| Crystal | Symmetry | System | measured | Theory | Remark | E_surf [J/m2] |
|---|---|---|---|---|---|---|
| Na4Li3Ba8AgTe8F8(113) | #111 | - | - | r²SCAN+rVV10 | - | 0.55 |
| Ba3Cu2ScInO5Te2 | Cmce | (010) surface | - | r2SCAN | - | 0.69 |
| Zr2Pt2N(01-11) | #164 | - | - | r2SCAN | - | 1.51 |
| La2NiBi | Pnma | (100) surface, no spin | - | PBEsol | - | 0.86 |
| Sc2WAl3(001) | #123 | - | - | r2SCAN | - | 1.53 |
| CsTh2TeSe2(0001) | #164 | - | - | r2SCAN | - | 0.34 |
| Ti3CO3(001) | #11 | - | - | r2SCAN | - | 0.84 |
| SrCaSiO4 (strontium calcium orthosilicate) | #14 | (10-3) surface | - | r²SCAN+rVV10 | - | 1.13 |
| CoNiSi2 | P21 | (100) surface, no spin | - | PBEsol | - | 1.52 |
| Cs3HgInTeS3(110) | #14 | - | - | r2SCAN | - | 0.17 |
| TaGaAs(001) | #129 | - | - | r2SCAN | - | 0.84 |
| Ti3AlGeSi4(118) | #141 | - | - | r2SCAN | - | 1.68 |
| orthorhombic perovskite CaOsO3(210) | - | - | - | r2SCAN | - | 1.30 |
| As2Se2S | C2/m | (001) surface | - | r²SCAN+rVV10 | - | 0.26 |
| ScAg12 | Im-3 | (310) surface | - | r2SCAN | - | 0.58 |
| Ni4GeP | Pnma | (114) surface, no spin | - | r2SCAN | - | 1.27 |
| Sc2TeS2(010) | #43 | - | - | r2SCAN | - | 0.41 |
| TaWSi3P(001) | #38 | - | - | r2SCAN | - | 2.02 |
| HfTi3N4 | Pm-3m | (100) surface | - | r2SCAN | - | 1.51 |
| Os4ZnAl6Si | P2 | (130) surface | - | r2SCAN | may be polar | 2.16 |
| Fe6Ga5 | C2/m | (31-1) surface | - | r2SCAN | - | 1.74 |
| SrCo2Al9(11-20) | #191 | without spin polarization | - | r2SCAN | - | 1.53 |
| InN (indium mononitride) | #216 | (111) surface | - | r²SCAN+rVV10 | - | 2.36 |
| Sr2IrTaO6(101) | #14 | - | - | r2SCAN | may be polar | 1.70 |
| Sr2CaMoO6(11-2) | #14 | - | - | r2SCAN | - | 1.03 |
| Ba2HgSe2(001) | #129 | - | - | r²SCAN+rVV10 | - | 0.36 |
| hcp elemental iron(10-12) | - | - | Fe (phase not stated): mean surface energy = 1.95 J/m² (crystal-vapor) | r2SCAN | perhaps lowered by a distortion | 1.63 |
| Li10Lu10O19(010) | #11 | - | - | r2SCAN | - | 1.45 |
| Ga3BSe6(10-12) | #157 | - | - | r²SCAN+rVV10 | - | 0.37 |
| CaHf2ZrN4(10-11) | #194 | - | - | r2SCAN | - | 2.06 |
| MoTeO6(10-11) | #148 | - | - | r2SCAN | may be polar | 1.01 |
| Ba5Ge2N6 | C2/c | (110) surface | - | r²SCAN+rVV10 | - | 0.75 |